Calculated properties

According to a learned potential, which relaxed it where DFT didn't, SnRuScY [F-43m] has a volume, as a learned potential alone relaxes it of 20.67 Å³ per atom, a formation energy, as a learned potential alone relaxes it of -0.497 eV per atom and an energy above rivals, as a learned potential alone relaxes it of 237 meV per atom.

According to the learned potential PET-MAD, at its own relaxed structure and not DFT's, Rh6SnBiAs3 [P-6m2] has a volume, as a learned potential alone relaxes it of 16.38 Å³ per atom, a formation energy, as a learned potential alone relaxes it of -0.417 eV per atom and an energy above rivals, as a learned potential alone relaxes it of 74 meV per atom.

According to a learned potential, which relaxed it where DFT didn't, Nb2Bi2N [P-3m1] has a volume, as a learned potential alone relaxes it of 20.05 Å³ per atom, a formation energy, as a learned potential alone relaxes it of -0.449 eV per atom and an energy above rivals, as a learned potential alone relaxes it of 165 meV per atom.

According to a learned potential, which relaxed it where DFT didn't, Ca2Be3SiAs2 [P3m1] has a volume, as a learned potential alone relaxes it of 17.98 Å³ per atom, a formation energy, as a learned potential alone relaxes it of -0.592 eV per atom and an energy above rivals, as a learned potential alone relaxes it of 90 meV per atom.

At the a learned potential, which relaxed it where DFT didn't level, SnTi [P63/mmc] shows a volume, as a learned potential alone relaxes it of 21.77 Å³ per atom, a formation energy, as a learned potential alone relaxes it of -0.156 eV per atom and an energy above rivals, as a learned potential alone relaxes it of 260 meV per atom.

At the a learned potential, which relaxed it where DFT didn't level, WLiO3 [R3c] shows a volume, as a learned potential alone relaxes it of 10.23 Å³ per atom, a formation energy, as a learned potential alone relaxes it of -2.242 eV per atom and an energy above rivals, as a learned potential alone relaxes it of 64 meV per atom.

According to a learned potential, which relaxed it where DFT didn't, CuLu2S4 [Fd-3m] has a volume, as a learned potential alone relaxes it of 21.69 Å³ per atom, a formation energy, as a learned potential alone relaxes it of -1.638 eV per atom and an energy above rivals, as a learned potential alone relaxes it of 126 meV per atom.

At the a learned potential, which relaxed it where DFT didn't level, GaBa6 [P4/mmm] shows a volume, as a learned potential alone relaxes it of 53.53 Å³ per atom, a formation energy, as a learned potential alone relaxes it of -0.076 eV per atom and an energy above rivals, as a learned potential alone relaxes it of 51 meV per atom.

According to a learned potential, which relaxed it where DFT didn't, TaZr2B [Cmcm] has a volume, as a learned potential alone relaxes it of 17.03 Å³ per atom, a formation energy, as a learned potential alone relaxes it of -0.340 eV per atom and an energy above rivals, as a learned potential alone relaxes it of 96 meV per atom.

According to a learned potential, which relaxed it where DFT didn't, Ba2NaHF6 [C2/m] has a volume, as a learned potential alone relaxes it of 16.70 Å³ per atom, a formation energy, as a learned potential alone relaxes it of -3.403 eV per atom and an energy above rivals, as a learned potential alone relaxes it of 81 meV per atom.

According to the learned potential PET-MAD, at its own relaxed structure and not DFT's, Rh3S4 [C2/m] has a volume, as a learned potential alone relaxes it of 16.22 Å³ per atom, a formation energy, as a learned potential alone relaxes it of -0.563 eV per atom and an energy above rivals, as a learned potential alone relaxes it of 63 meV per atom.

According to a learned potential, which relaxed it where DFT didn't, CsPt3Tl4 [R-3m] has a volume, as a learned potential alone relaxes it of 29.80 Å³ per atom, a formation energy, as a learned potential alone relaxes it of -0.059 eV per atom and an energy above rivals, as a learned potential alone relaxes it of 86 meV per atom.

According to a learned potential, which relaxed it where DFT didn't, OsNiMg2H6 [Fm-3m] has a volume, as a learned potential alone relaxes it of 7.87 Å³ per atom, a formation energy, as a learned potential alone relaxes it of -0.142 eV per atom and an energy above rivals, as a learned potential alone relaxes it of 180 meV per atom.

At the a learned potential, which relaxed it where DFT didn't level, Pt4RhLu [P-6m2] shows a volume, as a learned potential alone relaxes it of 17.20 Å³ per atom, a formation energy, as a learned potential alone relaxes it of -0.525 eV per atom and an energy above rivals, as a learned potential alone relaxes it of 198 meV per atom.

According to a learned potential, which relaxed it where DFT didn't, Os3LuSi2 [P6/mmm] has a volume, as a learned potential alone relaxes it of 15.83 Å³ per atom, a formation energy, as a learned potential alone relaxes it of -0.359 eV per atom and an energy above rivals, as a learned potential alone relaxes it of 200 meV per atom.

According to the learned potential PET-MAD, at its own relaxed structure and not DFT's, BiSiF6 [C2/m] has a volume, as a learned potential alone relaxes it of 13.79 Å³ per atom, a formation energy, as a learned potential alone relaxes it of -2.906 eV per atom and an energy above rivals, as a learned potential alone relaxes it of 76 meV per atom.